Formula	Space group	Case	Method	Remark	Result
La$_{2}$MgCrO$_{6}$ (lanthanum magnesium chromium oxide)	C2/m	-	r²SCAN with spin–orbit coupling	-	E$_{MAE}$ 0.0098 meV per magnetic atom
CsAcHgTe3	Cmcm	-	r²SCAN+rVV10	-	electric field gradient V$_{zz}$ at Hg -17.0 ×10²¹ V/m²; EFG asymmetry (Hg) 0.34
ScTi2Nb	P4/mmm	-	r²SCAN with spin–orbit coupling	-	Ti orbital moment for magnetization along the c axis -0.024 μ_B; orbital contribution to the Ti magnetic moment with spins oriented along the a axis -0.020 μ_B
SrRhF$_{6}$ (strontium rhodium fluoride)	P$\bar{1}$	-	r²SCAN	-	electric field gradient V$_{zz}$ at Sr -2.90 ×10²¹ V/m²; EFG asymmetry (Sr) 0.50; magnitude of e²qQ/h at the Sr site 21.4 MHz; Sr NQR frequency ν$_{NQR}$ (highest line) 3.49 MHz; electric field gradient V$_{zz}$ at Rh -23.4 ×10²¹ V/m²; EFG asymmetry (Rh) 0.05
ZrIr6Si4	P-6m2	-	r²SCAN	-	smallest principal Drude plasma energy ħω_p 2.34 eV; lowest plasmon energy 22.76 eV; spectral width of the indefinite-permittivity range 0.00 eV
Li$_{4}$OsH$_{6}$ (lithium osmium hydride)	R$\bar{3}$c	at 300 K	r²SCAN	-	Γ$_{4ph}$ as a percentage of Γ$_{total}$ for heat-carrying phonons 20
InAs (indium arsenide)	-	substitutional barium impurity at the indium site (Ba$_\text{In}$)	HSE06	-	(+1/0) donor level above the valence band 0.27 eV; (+1/0) donor level below the conduction band 0.16 eV
hexagonal La$_{2}$O$_{3}$	P$\bar{3}$m1	substitutional iridium impurity at the lanthanum site (Ir$_\text{La}$)	r²SCAN with HSE06 band edges	-	(+3/+2) triple donor level above the valence band 1.58 eV; (+3/+2) triple donor level below the conduction band 3.71 eV; (+2/0) transition level above the valence band 2.02 eV; (+2/0) transition level below the conduction band 3.27 eV; (0/-1) acceptor level above the valence band 2.75 eV; (0/-1) acceptor level below the conduction band 2.54 eV
BaFe$_{2}$F$_{8}$ (barium iron fluoride)	C2	-	r²SCAN with spin–orbit coupling	-	magnetocrystalline anisotropy constant 0.0077 MJ/m³; E$_{MAE}$ 0.0037 meV per magnetic atom
double perovskite Ca$_{2}$NiOsO$_{6}$	-	-	r²SCAN+U	-	electric field gradient V$_{zz}$ at Os 21.7 ×10²¹ V/m²; EFG asymmetry (Os) 0.43; magnitude of e²qQ/h at the Os site 452 MHz; Os NQR frequency ν$_{NQR}$ (highest line) 233 MHz
intermetallic MgPtAl$_{5}$	P4/mmm	-	r²SCAN	-	electric field gradient V$_{zz}$ at Pt 13.8 ×10²¹ V/m²; EFG asymmetry (Pt) 0.00
NiCo(TeO$_{3}$)$_{2}$	C2	-	r²SCAN+U	-	root-mean-square displacement of Ni along one axis at 0 K 0.042 Å; root-mean-square displacement of Co along one axis at 0 K 0.045 Å; root-mean-square displacement of Te along one axis at 0 K 0.037 Å; root-mean-square displacement of O along one axis at 0 K 0.061 Å
ScCoNiP$_{2}$ (scandium cobalt nickel phosphide)	I$\bar{4}$m2	-	r²SCAN with spin–orbit coupling	-	Co orbital moment for magnetization along the c axis 0.041 μ_B; Ni orbital moment for magnetization along the c axis 0.017 μ_B; orbital contribution to the Co magnetic moment with spins oriented along the a axis 0.033 μ_B
intermetallic Sr$_{3}$Ir$_{2}$Sn$_{4}$	C2/m	-	r²SCAN	-	electric field gradient V$_{zz}$ at Ir 9.14 ×10²¹ V/m²; EFG asymmetry (Ir) 0.63; magnitude of e²qQ/h at the Ir site 180 MHz; Ir NQR frequency ν$_{NQR}$ (highest line) 96.0 MHz
RbSmHgTe3	Cmcm	-	r²SCAN+rVV10	-	electric field gradient V$_{zz}$ at Hg -12.5 ×10²¹ V/m²; EFG asymmetry (Hg) 0.62
intermetallic Rh$_{2}$Pt$_{3}$Sn	Fddd	-	r²SCAN	-	electric field gradient V$_{zz}$ at Rh 2.26 ×10²¹ V/m²
MnRuIrGe (manganese ruthenium iridium germanide)	F$\bar{4}$3m	193Ir nuclear gamma resonance (NGR) spectrum	r²SCAN	-	EFG asymmetry (Ir) 0.00
intermetallic MnNiRhSn	I$\bar{4}$m2	-	r²SCAN with spin–orbit coupling	-	Mn orbital moment for magnetization along the c axis 0.023 μ_B; Rh orbital moment for magnetization along the c axis 0.022 μ_B; orbital contribution to the Mn magnetic moment with spins oriented along the a axis 0.019 μ_B; orbital contribution to the Rh magnetic moment with spins oriented along the a axis 0.012 μ_B
BeS (beryllium sulfide)	P6$_{3}$mc	mobile electrons	r²SCAN with spin–orbit coupling	-	peak relaxation-time-normalized power factor at room temperature 6.6 ×10¹⁰ W/(m K² s); peak relaxation-time-normalized power factor at 600 K 15 ×10¹⁰ W/(m K² s)
Cu$_{2}$HgGeSe$_{2}$S$_{2}$	Fmm2	p-type conduction	HSE06 with spin–orbit coupling	-	(PF/τ)_max (300 K, abs(S) ≥ 100 μV/K) 13 ×10¹⁰ W/(m K² s)
intermetallic Sc$_{5}$Ru$_{4}$Ir	P4/mmm	-	r²SCAN	-	electric field gradient V$_{zz}$ at Ir -1.96 ×10²¹ V/m²; EFG asymmetry (Ir) 0.00; magnitude of e²qQ/h at the Ir site 38.7 MHz; Ir NQR frequency ν$_{NQR}$ (highest line) 19.3 MHz
LiNd2IrO6	P21/c	-	r²SCAN	-	root mean square displacement (RMSD) of Ir along the crystallographic a axis at 298 K 0.060 Å; √⟨u_b²⟩ of Ir at 298 K 0.060 Å; rms displacement of Ir along c at 298 K 0.059 Å; root mean square displacement (RMSD) of O along the crystallographic a axis at 298 K 0.085 Å; √⟨u_b²⟩ of O at 298 K 0.082 Å; rms displacement of O along c at 298 K 0.083 Å
β-Y$_{2}$Si$_{2}$O$_{7}$	-	oxygen self-interstitial (O$_\text{i}$)	r²SCAN with HSE06 band edges	further charges may be stable	no-phonon line energy for electron trapping by the defect in charge state 0 3.82 eV
HfAs$_{2}$O$_{7}$	P2$_{1}$/c	substitutional aluminum impurity at the hafnium site (Al$_\text{Hf}$), in the growth that favours it most	r²SCAN with HSE06 band edges	further charges may be stable	E$_{form}$ (E$_{F}$ at midgap) 0.64 eV